crystal & system & method & remark & result \\
\hline
O at the Σ13 (510)[001] STGB in fcc Cu & one solute atom per 0.98 nm² & RPBE & the same calculation in r2SCAN missed its lab check & solute binding energy at the most stable site relative to an interstitial site in bulk Cu, negative if bound -1.13 eV \\
C at the Cu/TiN coincidence phase boundary with (111) planes facing each other and N-terminated TiN & substituting on the most compressed Cu site, one solute atom per 0.66 nm², matched at 4:3 surface cells, rotated by 30°, TiN strained by -2.4% and -2.4% & r²SCAN & not checked against measurements; an idealized interface, with no sites tried inside the TiN & segregation energy relative to an interstitial site in bulk Cu (negative = favorable segregation) -0.05 eV \\